r²SCAN gives Rb₃Cd₂Cl₂F₅ (space group No. 139) a mean net atomic charge of Rb from Bader analysis of 0.88 e, a mean net atomic charge of Cd from Bader analysis of 1.43 e, a mean net atomic charge of Cl from Bader analysis of -0.74 e and a mean net atomic charge of F from Bader analysis of -0.81 e.

r²SCAN gives CaZrP (space group No. 129) a mean net atomic charge of Ca from Bader analysis of 1.35 e, a mean net atomic charge of Zr from Bader analysis of 0.66 e and a mean net atomic charge of P from Bader analysis of -2.02 e.